Computed values

[r2SCAN+rVV10] HgIn4As4Se(11-20) slab [R3m, #160]: surface energy = 0.61 J/m2
[r²SCAN] V6Si5(1 4 1) slab [Ibam, #72]: surface energy = 2.35 J/m2
[r²SCAN] Ga2AlAsTe3(1 1 0) slab [Cm, #8]: surface energy = 0.33 J/m2
[r²SCAN] Ti2WIn(0 0 1) slab [P4/mmm, #123]: surface energy = 1.59 J/m2
[r²SCAN] MAB phase Mn2AlB2 [Cmmm], (061) surface: surface energy = 1.95 J/m2
[r²SCAN] ScWB4(2 1 1) slab [Pbam, #55]: surface energy = 2.38 J/m2
[r²SCAN] Fe2Si(11-20) slab [P-3m1, #164]: surface energy = 2.11 J/m2
[r2SCAN+rVV10] Ga4SnAs2Te(1 0 2) slab [I-42m, #121]: surface energy = 0.69 J/m2